{"formula": "Pd3Cu7", "sg": "P-1", "case": "Ag substituting for Pd (next to 12 Cu), 1 in 9", "xc": "HSE", "density of states within about 0.4 eV of the Fermi level [states/eV per atom]": 0.220}
{"formula": "ordered CdS0.25Se0.75", "sg": "Amm2", "xc": "HSE", "volume [Å³ per atom]": 28.1}